PBEsol on r2SCAN+rVV10 geometries predicts that a free-standing (110) film of 5 cation layers cut from tetragonal (P42/nmc) HfO2 (indexed on a 3.6 × 3.6 × 5.2 Å cell, bare, held to its symmetry) (remark: not checked against measurements; keeps its phase only while its symmetry is held) has a surface energy (mean of both faces) of 2.01 J/m2, an energy relative to the bulk monoclinic (P21/c) phase of 786.0 meV per cation and a magnitude of the difference between its faces' vacuum levels of 0.00 eV.
r2SCAN+rVV10 gives a free-standing ZrO2 slab (parent phase: tetragonal P42/nmc, orientation: (101), cation layers: 5) (indices defined for lattice constants 3.6, 3.6, 5.2 Å, nothing adsorbed) (remark: not checked against measurements) a surface energy (mean of both faces) of 1.46 J/m2, an energy relative to the bulk monoclinic (P21/c) phase of 475.5 meV per cation, an energy of the crystal that it was cut from relative to the bulk monoclinic (P21/c) phase of 60.9 meV per cation and a magnitude of the difference between its faces' vacuum levels of 0.00 eV.
one-shot HSE06 on r2SCAN+rVV10 orbitals and geometries gives a freestanding (011)-oriented monoclinic Hf0.5Zr0.5O2 (P21/c) thin film with a thickness of 8 cation layers (alternating planes of hafnium and zirconium, uptake of 1 H2O per 38 Å² cell on each face) (remark: the same calculation in r2SCAN+rVV10 missed its lab check) a surface energy (mean of both faces, relative to the crystal and free H2O at 0 K) of 0.63 J/m2 and an energy change from the bare film (per H2O taken up, negative if favorable) of -2.147 eV.
PBEsol on r2SCAN+rVV10 geometries gives a free-standing rutile (P42/mnm) TiO2(110) slab with 4 cation layers (2×1 cell, with 1 × (O replaced by 2 F) on each face per 38 Å² cell) (remark: not checked against measurements) a surface energy (mean of both faces, relative to the crystal and free HF and H2O at 0 K) of -0.04 J/m2, an energy change from the bare film (per O replaced by 2 F, taking up HF and giving off H2O, negative if favorable) of -1.334 eV and a magnitude of the difference between its faces' vacuum levels of 0.00 eV.